Computed values

binary-encounter-Bethe (BEB) theory on G0W0 levels//ωB97X-D3(BJ) run on gaseous RhO3, name: rhodium trioxide (remark: not checked against measurements; spin-contaminated) finished: Maxwell-averaged electron ionisation rate coefficient ⟨σv⟩ at Te = 2 eV = 9.4e-17 m³/s, Maxwell-averaged electron ionisation rate coefficient ⟨σv⟩ at Te = 3 eV = 1e-15 m³/s, Maxwell-averaged electron ionisation rate coefficient ⟨σv⟩ at Te = 5 eV = 8.3e-15 m³/s, Maxwell-averaged electron ionisation rate coefficient ⟨σv⟩ at Te = 10 eV = 5.1e-14 m³/s